We ran r2SCAN+rVV10 on intermetallic KAu₈Ga₁₄ in No. 164 and found that its computed energy band gap is 0.00 eV.

When cesium copper oxide (CsCuO) in No. 142 is calculated with r2SCAN+U, the decomposition energy (negative if stable) is 14 meV/atom.

When NiAs-type aluminum phosphide is calculated with anisotropic Eliashberg theory in r2SCAN, the superconducting transition temperature from anisotropic Eliashberg theory in r2SCAN, including any correction for spin-orbit coupling is 0.0 K.

We ran HSE06 on magnesium zinc vanadium oxide (Mg₈ZnV₆O₂₄) in No. 82 (temperature: 300) and found that its HSE06 κph(300 K) along the crystallographic c axis from the Peierls–Boltzmann equation is 1.89 W/(m K).

We ran r2SCAN+rVV10 on intermetallic LiScAl₂ in No. 123 and found that its E_f is -0.30 eV per atom.

We ran perturbation theory (r2SCAN) on lithium gallium silicide (LiGa₆Si) in No. 36 and found that its ε∞ (AMSET input) is 18.4.

When Al₁₀NiMgTl₂F₃₆ in No. 2 is calculated with r²SCAN, the shear modulus is 56 GPa and the elastic modulus is 126 GPa.

We ran r²SCAN on intermetallic LiY₂Au₆ in No. 139 and found that its magnetic moment is 0.00 μB/atom.

We ran the Boltzmann equation for a metal (r2SCAN, scaled by Ziman's formula, with PBEsol's spin-orbit correction) on intermetallic WIrPt in No. 44 (spin-orbit: if heavy) and found that its Ziman resistivity ρe-ph at T = 77 K (r²SCAN plus SOC correction, if any) is 3.41 μΩ·cm.

When Cs₂GeICl₃ in No. 62 is calculated with a fit to the RPA's screening (on r2SCAN's bands), the reciprocal screening length is 1.15 Å⁻¹.

When CsIrTaO6 in Imma is calculated with r²SCAN, the shear modulus is 80 GPa and the elastic modulus is 198 GPa.

We ran r²SCAN on ordered Zr₀.₇₅Ti₀.₂₅N in No. 166 and found that its density ρ is 6.86 g cm⁻³, its decomposition energy (negative if stable) is 48 meV/atom, its cohesive energy per atom is 7.02 eV per atom and its density of states at the Fermi level is 0.34 per eV per atom.

We ran r2SCANh on Cs₃AsTe₄ in No. 62 and found that its computed smallest direct band-gap energy Eg,dir is 1.40 eV, its density ρ is 4.34 g cm⁻³ and its decomposition energy (negative if stable) is 32 meV/atom.

When lanthanum protactinium oxide (LaPaO₄) in No. 166 is calculated with r²SCAN, the E_f is -3.99 eV per atom.

We ran HISS on BeCu₂SiS₄ in No. 82 and found that its computed bandgap energy Eg from HISS is 3.47 eV and its computed difference between the lowest direct and fundamental band gaps (E_dir − Eg) in HISS is 0.00 eV.

We ran r²SCAN on intermetallic NaCa₂ in No. 164 and found that its volume per atom is 42.5 A^3/atom.

We ran strained cells' levels (r2SCAN, without spin-orbit coupling) on AgScSe2 in P3m1 (temperature: 900, bands: hse06, carriers: electrons, doping: 19) and found that its electron deformation potential is 1.4 eV.

We ran r²SCAN on spinel Y₂CaS₄ and found that its magnetic moment is 0.00 μB/atom.

We ran HSE06 on zirconium titanium oxide (Zr₂TiO₆) in No. 136 and found that its volume per atom is 11.9 A^3/atom.

When Ta₂O₃F₃ in No. 221 is calculated with r²SCAN (remark: the magnetic order is undecided), the maximum magnetic moment on an individual atom is 0.20 μB, the magnetization is 0.00 T, the magnitude of the spin polarization at the Fermi level is 0.00 % and the energy of the lowest non-ferromagnetic order relative to the ferromagnetic state is -1 meV per magnetic atom.

We ran r²SCAN on silver beryllium aluminum oxide (AgBe₃AlO₅) in No. 164 and found that its magnetic moment is 0.00 μB/atom.

We ran r²SCAN on Ti₃Po₂O₁₀ in No. 15 and found that its compression modulus is 139 GPa.

When Mn₂PbTlSeBr₅ in No. 38 is calculated with HSEsol, the maximum magnetic moment on an individual atom is 4.48 μB, the magnetization is 0.00 T and the energy of the lowest non-ferromagnetic order relative to the ferromagnetic state is -14 meV per magnetic atom.

We ran HSE06 on Al₂HgGe₂O₆ in No. 162 and found that its E_f is -2.10 eV per atom.